{"formula": "bare, distorted (100) surface of cubic TaN", "case": "Se atom (in HSe; bonded to H, and to 2 Ta of the surface) of reacted H2Se (split into HSe (on Ta) and H (on N)), surface coverage 0.65 nm⁻²", "xc": "PBEsol ΔSCF on r2SCAN+rVV10 geometries", "remark": "its lab check passed, but had no case like this; the thin slab distorts; the surface is metastable, as it has a lower form; the slab is probably too thin, so it may be 0.4 eV off; its calibration, in a metal, may not carry over; other products may be lower", "binding energy of the Se 3d5/2 photoemission line (zero at the Fermi level, calibrated using one measured line) [eV]": 54.55}